First-principles data

germanium (Ge), at p = 1 GPa; RPBE; calculated band gap 0.0 eV